Calculated properties

Q: What does HSE06 give for TaZnGaAl (I-4m2)?
A: The lowest optical phonon at the zone centre (negative if imaginary) is 114.1 cm⁻¹.

Task: estimate the r2SCAN result for Sc3Co2Ga (P4/mmm) (-2.4% uniaxial strain along [001]).
Answer: net magnetic moment 0.19 μB per atom

Task: estimate the PBEsol+SOC result for HfSiC2 (P3m1).
Answer: hole mass (harmonic mean over directions) 0.892 m_e

Task: estimate the SevenNet-l3i5 (machine-learned potential) result for orthorhombic intermetallic CoMo3 (#71) (under uniaxial strain of -0.5% in the [001] direction).
Answer: energy relative to the unstrained cell 0.139 meV/atom and uniaxial stress, positive in tension -0.610 GPa

Q: What does r2SCAN give for chalcopyrite BeSnAs2?
A: The volume is 22.3 Å³ per atom.

Task: estimate the r2SCAN result for tetragonal lead hafnium oxide Pb2HfO4 (#135) (in the Sn2HfO4 lattice).
Answer: calculated smallest direct gap 2.649 eV

Task: estimate the HSE06 result for 2H-CuAlO2.
Answer: calculated band gap 3.48 eV

Task: estimate the r²SCAN+SOC result for tetragonal intermetallic BaAuZnGa2 (#119).
Answer: formation energy -0.49 eV per atom

Q: What does LDA give for orthorhombic zirconium aluminum silicide Zr2AlSi2 (#71)?
A: The formation energy is -0.84 eV per atom.

Q: What does r2SCAN give for TlCdRhCl6 (P312) (-1% biaxial strain in the (10-10) plane)?
A: The lowest optical phonon at the zone centre (negative if imaginary) is 31.29 cm⁻¹.

Q: What does HSEsol give for cubic intermetallic Pd3In (#221) (+1.6% uniaxial deformation along [110], cell otherwise fixed)?
A: The calculated band gap is 0.00 eV.

Task: estimate the LDA result for tetragonal rubidium magnesium thallium fluoride RbMgTlF4 (#107) (in the KMgTlF4 lattice).
Answer: calculated band gap 3.90 eV

Q: What does r2SCAN give for hexagonal intermetallic YAuGa (#186) (in the YAuSi lattice)?
A: The lowest optical phonon at the zone centre (negative if imaginary) is 68.40 cm⁻¹.

Task: estimate the PBEsol result for tetragonal lanthanum copper rhodium germanide LaCuRhGe2 (#119).
Answer: formation energy -0.69 eV per atom

Task: estimate the PBEsol result for hexagonal tungsten telluride W3Te4 (#176).
Answer: lowest optical phonon at the zone centre (negative if imaginary) 52.94 cm⁻¹

Q: What does HSE06 give for Zn2Cd4SeTe5 (P3m1) (+1.5% biaxial strain in the (0001) plane)?
A: The lattice constant a is 4.557 Å, the lattice constant c is 21.84 Å, the density is 5.485 g/cm³, the mean distance to the nearest neighbour is 2.716 Å, the shortest distance from Cd to its first shell of neighbours is 2.737 Å and the longest distance from Cd to its first shell of neighbours is 2.839 Å.